Calculated properties

DFT-PBEsol gives the band of the umbrella of CH3 bonded to N (one mode per cell) at the reacting site after the step NMe2* → NMe* + CH3* (earlier: NMe2 is adsorbed alone) on clean Mo(110) (cell area 1.1 nm²) (remark: such values missed their lab check in r2SCAN+rVV10; the product may have lower forms) a harmonic wavenumber of 1353 cm-1.

DD-PBE0 on HSE06 geometries predicts that Au on C's site in C (Fd-3m) (charge +2, spin 1/2, about C3v symmetry, nucleus: Au with 7 C at 1.89 to 2.54 Å, part of the defect, 1.89 Å from the atom with the most spin) has a net spin on the atom (in its Voronoi cell) of 0.163 electrons.

DFT-r2SCAN predicts that cubic BaSnO₃ (Pm3̄m) (cubic perovskite phase, loaded in tension along [100] under uniaxial-stress conditions) (remark: past the first instability in r2SCAN) has a transverse strain (perpendicular to the load and to [010], at 22.5% tensile strain) of -3.6 %, a transverse strain (perpendicular to the load and to [010], at 25% tensile strain) of -3.8 %, a transverse strain (perpendicular to the load and to [010], at 27.5% tensile strain) of -4.0 % and a transverse strain (perpendicular to the load and to [010], at 30% tensile strain) of -4.2 %.

HSE06 on r²SCAN+rVV10 geometries gives 2H-WS₂ (P63/mmc) substitutionally doped with hafnium to 7.7×10²⁰ cm⁻³ (4.17% of the tungsten sites) (layered bulk, neutral dopants in a periodic supercell, undoped r2SCAN+rVV10 lattice parameters, without SOC) (remark: not checked against measurements) a computed band gap of the undoped host of 1.576 eV and a computed gap between the doped cell's filled and empty bands (at the sampled k-points) of 0.255 eV.

DFT-r2SCAN gives Y on Pt's site at the coherent twin boundary on (111) in Pt (Fm-3m) a Bader charge of Y (on the site nearest the fault plane) of 1.76 e, a distance from Y to its nearest atom (on the site nearest the fault plane) of 2.827 Å, a Bader charge of Y (far from the fault) of 1.75 e, a distance from Y to its nearest atom (far from the fault) of 2.814 Å and a relaxation volume (far from the fault) of 7.5 Å³.

LAK on r²SCAN geometries predicts that cubic BN (F-43m) with C on 3.12% of the B sites (2.7×10²¹ cm⁻³) (periodic array of neutral dopants, at the undoped r2SCAN lattice, site symmetry 3m, no spin-orbit coupling) (remark: not checked against measurements; one dopant per cell can't show mixed charge states) has a number of free carriers per dopant in the host's bands of 0.00.

DFT-r2SCAN gives nickel substituting for copper at the coincidence interface between Al-terminated θ-CuAl₂(001) and Ta-terminated WC-type TaN(0001) (solute at the most compressed of the Cu sites, 1.08 nm² of interface per solute, matching 3:15 surface unit cells, rotated 15°, TaN at 0.1% and -3.7% strain) (remark: not checked against measurements; an idealized interface, with no sites tried inside the TaN) a segregation energy from a substitutional site in bulk CuAl2 (negative if bound) of 0.03 eV.

r²SCAN on HSE06 geometries predicts that Ca on Ga's site next to Fe on Ga's site in wurtzite GaN (P63mc) (charge +1, spin 5/2, about Cs symmetry, nucleus: Ga with 4 N at 1.91 to 1.96 Å, 3.23 Å from the atom with the most spin, mean of 2 alike) (remark: the ground state is unsure) has a quadrupole coupling eQVzz/h of ⁶⁹Ga of -15.1 MHz and a net spin on the atom (in its Voronoi cell) of 0.019 electrons.

PBEsol + Kubo-Greenwood gives anti-site disordering in orthorhombic YAl (Cmcm) (degree of long-range order η = 0.75, 1 for perfect order, 0 for a random alloy, no lattice vibrations, isotropic average) (remark: not checked against measurements; even the perfect host changes shape in PBEsol, so it may not keep this structure; the lattice partly rebuilt itself on relaxing; a cell changed shape, which a film might not allow) a residual resistivity of 178 μΩ cm.

DLPNO-CCSD(T)/CBS//B3LYP-D4 plus ωB97M-V/SMD solvation predicts that the aqueous cleavage of the Si-Si bond of SiF3-SiH3 (a cluster model of silicon) by acid hydrolysis with H3O⁺ (3 further explicit waters, etchant at 1 mol/L, associative path) (remark: this method missed its lab check; probably too high, as the hydronium must stay beside the bond) has a Gibbs energy of the reactant complex relative to the separated reactants (25 °C) of 40.6 kJ/mol, a Gibbs energy of the first transition state relative to the separated reactants (Si-O forms and H transfer, 25 °C) of 105.3 kJ/mol, a Gibbs energy of the intermediate relative to the separated reactants (adduct, 25 °C) of 78.0 kJ/mol, a Gibbs energy of the second transition state relative to the separated reactants (Si-Si breaks and H transfer, 25 °C) of 185.0 kJ/mol and a Gibbs energy of the product complex relative to the separated reactants (25 °C) of -56.6 kJ/mol.

r²SCAN+rVV10//rev-vdW-DF2 predicts that the reaction 19/7 Mo5Si3(s) + Mo((CH3)3CN)2(N(CH3)2)2(g) → 18/7 MoSi2(s) + Si3N4(s) + 12 MoC(s) + 15 H2(g) (remark: this method missed its lab check, putting depositions too far uphill) has an electronic reaction energy of -2.81 eV, a reaction free energy with each gas at 1 bar (200 °C) of -12.99 eV, a reaction free energy with each gas at 1 bar (300 °C) of -14.38 eV and a reaction free energy with each gas at 1 bar (400 °C) of -15.83 eV.

DFT-r2SCAN predicts that an O atom (bonded to 1 Ga and 3 Zn; 3.63 Å from the defect) at interstitial H (charge -1; as a hydroxyl; nearest metals Ga at 2.4 Å, Zn at 2.5 Å, Zn at 2.5 Å, Zn at 2.7 Å and Zn at 2.7 Å) in amorphous Ga-Zn-O with Ga:Zn = 1:2 (remark: such values missed their lab check; a learned potential made the glass; metals trap two of the electrons, and in HSE06 such forms are almost never as stable as charge +1; includes a lasting rearrangement of the glass) has a quadrupole coupling C_Q of ¹⁷O of 3.41 MHz and a field-gradient asymmetry η of 0.47.

DD-PBE0 on HSE06 geometries predicts that Hf on Al's site next to a vacancy of Al in α-Al2O3 (R-3c) (charge 0, spin 1, about C1 symmetry, nucleus: Hf with 6 O at 1.90 to 2.25 Å, part of the defect, 3.48 Å from the atom with the most spin) has a net spin on the atom (in its Voronoi cell) of -0.001 electrons.

r²SCAN ΔSCF on r²SCAN+rVV10 geometries predicts that a C atom (in C6O5W; bonded to O and W; one of 5 alike) of reacted W(CO)6 (split into C6O5W (on Al) and O (on Al)) on clean Al(111) (0.91 nm⁻² coverage) (remark: its lab check passed, but had no case like this; other products may be lower) has a core-level C 1s binding energy (from the Fermi level, calibrated to one measured line) of 286.04 eV.

r²SCAN+rVV10//rev-vdW-DF2 predicts that the CO adsorbate on the silicon-terminated (101̄2) face of NbSi₂ already covered by 13.7 additional silicon atoms per square nanometer (surface cell area 1.53 nm²) (remark: the same calculation in rev-vdW-DF2 missed its lab check on clean surfaces; the surface itself rearranges; the layer has a lower arrangement that the search missed) has an adsorption energy (negative if bound) of -1.42 eV and a change in adsorption energy from the clean surface (positive if weaker) of 0.04 eV.

HSE06 on r²SCAN+rVV10 geometries predicts that ZrSSe on ZrS₂ with the S plane at the interface (S-Zr-Se upward), AbC AbC stacking (anion positions in capital letters, lowest plane first, strained to remove the lattice mismatch) (remark: not checked against measurements) has a computed band gap of 1.29 eV.

DFT-HSE06 predicts that Tc on Ge's site in rutile GeO2 (P42/mnm) (in its lowest form at each charge) (remark: not checked against measurements) has a relaxation volume (charge +2, Fermi level at the valence band top) of 5.0 Å³ and a relaxation volume (charge +2, Fermi level at the conduction band bottom) of 21.9 Å³.

RPBE//r²SCAN+rVV10 predicts that the etch reaction ScF3(s) + 2 THF(g) → ScF3(THF)2(g) of bulk ScF₃ crystal (Pm-3m) (remark: only r2SCAN+rVV10 has a lab check's verdict) has an overall reaction energy per atom removed of 1.00 eV.

r²SCAN+rVV10 gives PH₃ on clean tetragonal SrTiO₃(001) with an outermost SrO layer (coverage 0.83 × 10¹⁴ cm⁻², molecular state) (remark: not checked against measurements; the real surface's reconstruction is left out) an adsorption energy (negative if bound) of -0.41 eV.

DFT-r2SCAN gives a Ga atom (bonded to 4 O; 3.52 Å from the defect) at an O vacancy (charge +2; the missing O was bonded to 1 In and 2 Ga; nearest metals Ga at 2.1 Å, Ga at 2.3 Å, In at 3.2 Å, In at 3.4 Å and Ga at 3.5 Å) in amorphous indium gallium zinc oxide with an atomic ratio of In:Ga:Zn = 1:2:1 (remark: not checked against measurements; a learned potential made the glass; the structure isn't a minimum in HSE06; includes a lasting rearrangement of the glass; without the cell's charged background, about 0.2 eV higher per unit of positive charge; with the core hole its sign may differ) an initial-state Ga 1s binding-energy shift (relative to its element's mean in the defect-free film) of -0.10 eV and an initial-state Ga 1s binding-energy shift (relative to the same atom without the defect) of 0.12 eV.

r²SCAN-D4/SMD//B3LYP-D4 with no outer waters predicts that the aqueous conversion of [NbO(C10H13N2O8)(H2O)] (distorted pentagonal bipyramidal, singlet, ligand bound by 2 amine N and 3 carboxyl O, protonated at carboxyl O) to [Nb(C10H12N2O8)(OH)] (pentagonal bipyramidal, singlet, ligand bound by 2 amine N and 4 carboxyl O) (balanced by liquid water; ligand, in any protonation state: ethylenediaminetetraacetate) (remark: not checked against measurements) has a standard Gibbs energy change at 25 °C of -22.0 kJ/mol.

DFT-r2SCAN gives Zn₂SnO₄ (P₄₁₂₂) with 6.25% of the Zn sites occupied by Al (1.5×10²¹ cm⁻³) (dopants: neutral and periodic, site neighbors: 6 O, lattice: undoped r2SCAN, site symmetry: 2, SOC: off) (remark: not checked against measurements) a dopant scattering potential for electrons (rms matrix element times cell volume, between states 0.81 Å⁻¹ apart and 1.69 eV from the band edge) of 10 eV Å³.

r²SCAN on r²SCAN+rVV10 geometries predicts that the reaction Si-C + CH3OH → Si-OCH3 + H-C of one molecule with one Si-C bond in hydrogenated amorphous silicon carbide (SiC:H) with 42% H (modelled as Si40C44H60) (at one 1.88 Å bond picked for a low transition state, with the attacked Si bonded to 4 C, and the leaving C to 4 Si at angles of 85°, 119° and 137° to the bond) (remark: barely checked against measurements; the glass is a bond-switching model; other bonds change too; probably about 0.2 eV too low, to judge by coupled cluster on molecules; the attacked bond doesn't fully break) has a transition-state energy (relative to the free gas and the empty glass) of 1.52 eV and an activation barrier (from the molecule's lowest state beside the bond) of 1.41 eV.

PBEsol ΔSCF on r²SCAN+rVV10 geometries gives a surface Cu atom (bonded to O and H, and to C of the adsorbate; 0.7 Å below the adsorbate-free surface's top heavy atom) beside reacted SiH2(NHtBu)2 (split into C8H21N2Si (on Cu and O) and OH (with O from the slab, with no bond to the surface)) on bare Cu2O(111) (coverage 0.81 per nm²) (remark: its lab check passed, but had no case like this; another termination may be more stable; the surface is metastable, as it has a lower form; includes a rearrangement of the slab; its calibration, in a metal, may not carry over; other products may be lower; less sure for a transition metal in a compound) a core-level Cu 2p3/2 binding energy (from the vacuum level of the adsorbate-free surface, calibrated to one measured line) of 937.60 eV.